DFT results

At the r2SCAN+D3(BJ) level, a substitutional Cu impurity at the As site in orthorhombic Ag₃AsS₄ (Pmn2₁, No. 31) (on 1 of 4 sublattice sites) shows a substitution energy of 2.05 eV.

At the PET-OMat-S (machine-learned potential) level, a substitutional Zn impurity at the Fe site (site 2 of 2) in hexagonal MnFe₆Ge (P-6m2, No. 187) (on 1 of 18 sublattice sites) shows a substitution energy of 0.38 eV.

According to r2SCAN, a substitutional Ti impurity at the Y site in monoclinic LaY₂Ni₄Zn₂ (C2/m, No. 12) (on 1 of 8 sublattice sites) has a substitution energy of 0.94 eV.

According to r2SCAN+SOC, a substitutional Pt impurity at the Pd site (next to 3 Ca and 6 In) in trigonal CaPdIn (P31m, No. 157) (on 1 of 9 sublattice sites) (remark: doubtful: it includes the strain energy of another functional's geometry) has a substitution energy of -0.41 eV.

According to r2SCAN, a substitutional Au impurity at the Pd site (site 2 of 2) in orthorhombic BaPd₃Ge (Imma, No. 74) (on 1 of 18 sublattice sites) has a substitution energy of 0.21 eV.

According to SevenNet-0 (machine-learned potential), Pt substituting for Ag in AgBC4N4 (P-43m) (1 in 4) has a substitution energy of 0.03 eV.

At the SevenNet-l3i5+D3(BJ) (machine-learned potential) level, a substitutional I impurity at the S site (site 2 of 3) in monoclinic As₂S₅ (C2/c, No. 15) (on 1 of 20 sublattice sites) shows a substitution energy of 0.03 eV.

At the MACE-MPA-0 (machine-learned potential) level, a substitutional Pt impurity at the Au site (site 1 of 4) in rhombohedral Au₄CuInSn₆ (R3, No. 146) (on 1 of 8 sublattice sites) shows a substitution energy of -0.85 eV.

According to rMS-RPBEl, a substitutional Nb impurity at the Te site (6-fold site) in rhombohedral As₂Te₃ (on 1 of 21 sublattice sites) (remark: doubtful: it includes the strain energy of another functional's geometry) has a substitution energy of 1.23 eV.

At the r2SCAN level, a substitutional Mo impurity at the Ta site in tetragonal TaP (I4₁md, No. 109) (on 1 of 18 sublattice sites) shows a substitution energy of 0.77 eV.

According to SG4, a substitutional In impurity at the Ge site (site 4 of 4) in triclinic Ge₄C (P-1, No. 2) (on 1 of 24 sublattice sites) (remark: doubtful: it includes the strain energy of another functional's geometry) has a substitution energy of 0.99 eV.

At the HSE06 level, Hf substituting for Ti in Ti2Co3Si (P63/mmc) (1 in 12) (remark: doubtful: it includes the strain energy of another functional's geometry) shows a substitution energy of -0.10 eV.

According to HSE06, a substitutional Cd impurity at the W site in omega-WB₂ (on 1 of 16 sublattice sites) has a substitution energy of 4.33 eV.

At the MS0 level, a substitutional Bi impurity at the Sb site in A15 V₃Sb (Pm-3n, No. 223) (on 1 of 8 sublattice sites) (remark: doubtful: it includes the strain energy of another functional's geometry) shows a substitution energy of 1.44 eV.

At the PET-OMat-S (machine-learned potential) level, a substitutional Sc impurity at the Te site (3-fold site) in rhombohedral GeAs₂Te₄ (R-3m, No. 166) (on 1 of 16 sublattice sites) (remark: doubtful: it includes the strain energy of another functional's geometry) shows a substitution energy of -1.15 eV.

At the r2SCAN level, Sb substituting for Bi in Cs2AgBiBr6 (Fm-3m) (1 in 4) shows a substitution energy of 0.60 eV.